Computed values

Crystal; Symmetry; System; Method; Remark; Result
NiPS3; C2/m; neutral S-on-Ni antisite, 30-atom cell; rVV10; -; "net spin magnetization integrated over the cell 2 μ_B; largest local magnetic moment (spin contribution) 1.197 μ_B"
Ba2ZrTiO6; P4mm; substitutional La on the Zr site, 1 in every 4 substituted; PBE; doubtful: the moment doesn't fit the electron count, so bands are partly filled on this k-mesh; "net spin magnetization integrated over the cell 0.783 μ_B; largest local magnetic moment (spin contribution) 0.066 μ_B"
Ge3Sn3N8; C2; neutral N vacancy (site 2 of 4), 28-atom cell; r2SCAN; -; "net spin magnetization integrated over the cell 1 μ_B; largest local magnetic moment (spin contribution) 0.106 μ_B"
Cd2Cl3Br; P3m1; substitutional O on the Br site, 1 in every 4 substituted; PBEsol+D3(BJ); -; "net spin magnetization integrated over the cell 1 μ_B; largest local magnetic moment (spin contribution) 0.848 μ_B"
Hf2GeSiO8; I-4; substitutional Bi on the Hf site (site 2 of 2), 1 in every 4 substituted; PBEsol; doubtful; "net spin magnetization integrated over the cell 0.136 μ_B; largest local magnetic moment (spin contribution) 0.028 μ_B"
LiAuF6; R-3; Cd substituting for Au, 1 in 4; r2SCAN; -; "net spin magnetization integrated over the cell 3 μ_B; largest local magnetic moment (spin contribution) 0.400 μ_B"
CsLaNF; R3m; substitutional O on the N site, 1 in every 7 substituted; PBEsol; doubtful; "net spin magnetization integrated over the cell 0.407 μ_B; largest local magnetic moment (spin contribution) 0.043 μ_B"
WMo3SeTe7; P3m1; Sb substituting for Te (site 4 of 7), 14.3% Sb; TASK; doubtful: the moment doesn't fit the electron count, so bands are partly filled on this k-mesh; "net spin magnetization integrated over the cell 0.577 μ_B; largest local magnetic moment (spin contribution) 0.412 μ_B"
SiGe5N8; Pm; substitutional Bi on the Ge site (site 5 of 5), 1 in every 10 substituted; PBEsol; doubtful; "net spin magnetization integrated over the cell 0.157 μ_B; largest local magnetic moment (spin contribution) 0.026 μ_B"
KVH3; Pm-3m; Mo substituting for V, 1 in 8; r2SCAN; -; "net spin magnetization integrated over the cell 1 μ_B; largest local magnetic moment (spin contribution) 2.647 μ_B"
GeSi9; R3m; Ga substituting for Si (site 5 of 9), 1 in 36; WC; doubtful; "net spin magnetization integrated over the cell 0.000 μ_B; largest local magnetic moment (spin contribution) 0.000 μ_B"
spinel Mg2GeO4; -; neutral Ge-site vacancy, 28-atom supercell; r2SCAN; -; net spin magnetization integrated over the cell 3.999 μ_B
In2GaAlN4; I-4; Pb substituting for In (site 1 of 2), 1 in 8; RPBE; doubtful; "net spin magnetization integrated over the cell 0.108 μ_B; largest local magnetic moment (spin contribution) 0.016 μ_B"
NaLiNb2O6; R3; neutral Li vacancy, 40-atom cell; LDA; -; "net spin magnetization integrated over the cell 0.972 μ_B; largest local magnetic moment (spin contribution) 0.077 μ_B"
CsBi; P2_1/c; neutral Bi-site vacancy (site 3 of 4), 32-atom supercell; PBE; doubtful; "net spin magnetization integrated over the cell 0.333 μ_B; largest local magnetic moment (spin contribution) 0.039 μ_B"
ScInAl4N6; Cm; Cd substituting for Al (site 2 of 2), 1 in 12; PBE; -; "net spin magnetization integrated over the cell 1 μ_B; largest local magnetic moment (spin contribution) 0.441 μ_B"